DFT results

At the r2SCAN+rVV10 level, bis(ethylcyclopentadienyl)ruthenium adsorbed on a full inhibitor layer of trimethoxy(propyl)silane (bound by Si(nPr)(OMe)3 → SiC5H13O2* + CH3O*; 1.7 per nm²), less one molecule per cell, on TiN (100), bare (lateral cell area: 1.78 nm²) (remark: its electronic state is in doubt) shows a shortest carbon–titanium distance, from the molecule to the surface of 2.85 Å, a z(Ru, precursor) − z(top heavy atom, undisturbed layer) of 0.3 Å and a net Bader charge on the adsorbed molecule of -0.05 e.

At the r2SCAN+rVV10 level, Mo(C6H6)2 adsorbed on bare C54-phase TiSi<sub>2</sub>(001) (lateral cell area: 1.57 nm²) (remark: a lower, reacted state exists; the slab has a lower form) shows a shortest carbon–titanium distance, from the molecule to the surface of 2.67 Å and a net Bader charge on the adsorbed molecule of 0.00 e.